DFT results

1. W4S5Te3 in Pm, #6, neutral S_{W} (site 2 of 4), 24-atom cell, chemical potentials of the pure elements: DFT-LDA (remark: doubtful: it includes the strain energy of another functional's geometry) defect formation energy 4.69 eV
2. cobalt in Fm-3m, #225, neutral Co_{i}, 27-atom cell, chemical potentials of the pure elements: SevenNet-0 (machine-learned potential) defect formation energy 4.49 eV